DFT results

## Ir(111) with one fcc-bound O atom per four top-layer Ir atoms (2×2 periodicity), surface Ir atom (bonded to H and 9 Ir, and to Si of the adsorbate; 1.1 Å below the adsorbate-free surface's top heavy atom) beside reacted SiH2 (split into SiH (on Ir and O) and H (on Ir)), θ = 0.98 nm⁻²
r2SCAN+rVV10 results
remark: other products may be lower
Ir-H bond distance: 1.61 Å
minimum bond distance r_min(Ir–Ir): 2.71 Å
longest Ir–Ir bond length: 2.79 Å
distance from surface Ir to the bonded Si atom of the adsorbate: 2.42 Å